DFT results

With DFT-PBEsol, we obtain for sulvanite Cu3NbTe4 a ν (Hill average) of 0.232, a polycrystalline P-wave velocity of 3.233 km/s, a transverse sound velocity vt of the polycrystalline aggregate of 1.911 km/s and a θD from elastic constants of 215.1 K. Calculations on C15 LaNi2 with DFT-PBEsol yield a ν (Hill average) of 0.363, a polycrystalline P-wave velocity of 4.260 km/s, a transverse sound velocity vt of the polycrystalline aggregate of 1.974 km/s and a θD from elastic constants of 264.0 K. Calculations on HfAu2Zn (Fm-3m) with DFT-PBEsol yield a ν (Hill average) of 0.431. Calculations on Ta (Im-3m) with PET-OMAD-S (machine-learned potential) yield a ν (Hill average) of 0.431, a polycrystalline P-wave velocity of 3.527 km/s, a transverse sound velocity vt of the polycrystalline aggregate of 1.230 km/s and a θD from elastic constants of 159.9 K. As measured, Ta (Im-3m) has a Poisson's ratio of 0.342 (fiber), a longitudinal speed of sound of 4100 m/s, or 4.1 km/s (bcc), a transverse speed of sound of 2090 m/s (isotropic, derived from tabulated elastic moduli) and a Debye temperature of 245 K (bcc, 298 K). Calculations on cubic BP (+2.4% strain applied along the [001] axis) with DFT-PBEsol yield a ν (Hill average) of 0.125, a polycrystalline P-wave velocity of 11.22 km/s, a transverse sound velocity vt of the polycrystalline aggregate of 7.341 km/s and a θD from elastic constants of 1054 K. As measured, unstrained BP (F-43m) has a Poisson's ratio of 0.19. As measured, unstrained BP (sphalerite, F-43m) has a Debye temperature of 980 K (approximate). With DFT-PBEsol, we obtain for rock-salt BaS (Fm-3m) (+0.5% biaxial strain in the (001) plane) a ν (Hill average) of 0.260, a polycrystalline P-wave velocity of 4.255 km/s, a transverse sound velocity vt of the polycrystalline aggregate of 2.425 km/s and a θD from elastic constants of 252.3 K. With DFT-PBEsol, we obtain for rock-salt ScS (Fm-3m) a ν (Hill average) of 0.277, a polycrystalline P-wave velocity of 7.092 km/s, a transverse sound velocity vt of the polycrystalline aggregate of 3.937 km/s and a θD from elastic constants of 506.8 K. Calculations on zinc-blende BeSe (F-43m) with DFT-PBEsol yield a ν (Hill average) of 0.226, a polycrystalline P-wave velocity of 5.920 km/s, a transverse sound velocity vt of the polycrystalline aggregate of 3.524 km/s and a θD from elastic constants of 452.9 K.